DFT results

According to r2SCAN+rVV10, amorphous S-Te-Ge (35 at.% Te and 15 at.% Ge, balance S) (remark: a learned potential made the glass) has a harmonic heat capacity (100 K) of 0.218 J/(g K), a harmonic heat capacity (150 K) of 0.265 J/(g K), a harmonic heat capacity (200 K) of 0.293 J/(g K), a harmonic heat capacity (250 K) of 0.309 J/(g K), a harmonic heat capacity (300 K) of 0.320 J/(g K) and a harmonic heat capacity (400 K) of 0.331 J/(g K).
According to r²SCAN, amorphous Co-Cr-B (34 at.% Cr and 15 at.% B, balance Co) (remark: a learned potential made the glass) has a harmonic heat capacity (500 K) of 0.479 J/(g K) and a harmonic heat capacity (600 K) of 0.487 J/(g K).
At the r2SCAN+rVV10 level, amorphous Te-Ge-As (35 at.% Ge and 17 at.% As, balance Te) (remark: a learned potential made the glass) shows a harmonic heat capacity (500 K) of 0.248 J/(g K) and a harmonic heat capacity (600 K) of 0.249 J/(g K).
At the r2SCAN+rVV10 level, amorphous In87Ge13 oxide (remark: a learned potential made the glass) shows a harmonic heat capacity (500 K) of 0.431 J/(g K) and a harmonic heat capacity (600 K) of 0.443 J/(g K).
According to r2SCAN+rVV10, amorphous S-Te-Sb (26 at.% Te and 24 at.% Sb, balance S) (remark: a learned potential made the glass) has a harmonic heat capacity (500 K) of 0.310 J/(g K) and a harmonic heat capacity (600 K) of 0.313 J/(g K).
According to r2SCAN+rVV10, amorphous AlBaSiON (27.3 at.% Al, 8.8 at.% Ba, 7.9 at.% Si, 37 at.% O and 19 at.% N) (remark: a learned potential made the glass) has a harmonic heat capacity (500 K) of 0.689 J/(g K) and a harmonic heat capacity (600 K) of 0.724 J/(g K).
According to r2SCAN+rVV10, amorphous boron germanium zirconium silicon oxide (Ge/(B+Ge+Zr+Si) = 0.23, Zr/(B+Ge+Zr+Si) = 0.23, Si/(B+Ge+Zr+Si) = 0.22) (remark: a learned potential made the glass) has a harmonic heat capacity (500 K) of 0.742 J/(g K) and a harmonic heat capacity (600 K) of 0.785 J/(g K).
At the r2SCAN+rVV10 level, amorphous lanthanum aluminum strontium oxide (Al/(La+Al+Sr) = 0.29, Sr/(La+Al+Sr) = 0.18) (remark: a learned potential made the glass) shows a harmonic heat capacity (500 K) of 0.456 J/(g K) and a harmonic heat capacity (600 K) of 0.469 J/(g K).
According to r2SCAN+rVV10, amorphous aluminum silicon calcium oxide (Si/(Al+Si+Ca) = 0.4, Ca/(Al+Si+Ca) = 0.2) (remark: a learned potential made the glass) has a harmonic heat capacity (100 K) of 0.269 J/(g K), a harmonic heat capacity (150 K) of 0.427 J/(g K), a harmonic heat capacity (200 K) of 0.557 J/(g K), a harmonic heat capacity (250 K) of 0.663 J/(g K), a harmonic heat capacity (300 K) of 0.750 J/(g K) and a harmonic heat capacity (400 K) of 0.875 J/(g K).
At the r2SCAN+rVV10 level, amorphous Te-Se-Sb (30 at.% Se and 11 at.% Sb, balance Te) (remark: a learned potential made the glass) shows a harmonic heat capacity (500 K) of 0.220 J/(g K) and a harmonic heat capacity (600 K) of 0.220 J/(g K).
At the r2SCAN+rVV10 level, amorphous bismuth tungsten oxide (W/(Bi+W) = 0.33) (remark: a learned potential made the glass; the cells have voids) shows a harmonic heat capacity (500 K) of 0.290 J/(g K) and a harmonic heat capacity (600 K) of 0.298 J/(g K).
According to r2SCAN+rVV10, an amorphous solid of 48.0% SiO2, 52.0% PbO by moles (remark: a learned potential made the glass) has a harmonic heat capacity (500 K) of 0.365 J/(g K) and a harmonic heat capacity (600 K) of 0.381 J/(g K).
According to r2SCAN+rVV10, amorphous silicon calcium boron oxide (Si0.84Ca0.09B0.07O1.875) (remark: a learned potential made the glass) has a harmonic heat capacity (500 K) of 0.968 J/(g K) and a harmonic heat capacity (600 K) of 1.03 J/(g K).
According to r2SCAN+rVV10, amorphous In66Hf28Zn6 oxide (remark: a learned potential made the glass) has a harmonic heat capacity (500 K) of 0.381 J/(g K) and a harmonic heat capacity (600 K) of 0.391 J/(g K).
According to r2SCAN+rVV10, amorphous B-N (46 at.% N, balance B, 2.716 g/cc) (remark: a learned potential made the glass) has a harmonic heat capacity (500 K) of 1.36 J/(g K) and a harmonic heat capacity (600 K) of 1.52 J/(g K).
According to r2SCAN+rVV10, amorphous Al65Si35 oxide (remark: a learned potential made the glass) has a harmonic heat capacity (100 K) of 0.238 J/(g K), a harmonic heat capacity (150 K) of 0.404 J/(g K), a harmonic heat capacity (200 K) of 0.549 J/(g K), a harmonic heat capacity (250 K) of 0.669 J/(g K), a harmonic heat capacity (300 K) of 0.767 J/(g K) and a harmonic heat capacity (400 K) of 0.908 J/(g K).